{"compound": "Y-Ni-Zn compound Y₂Ni₅Zn₁₂", "space_group": "No. 166", "method": "r²SCAN", "ρ × λ (worst axis) [×10⁻¹⁶ Ω m²]": 19.3}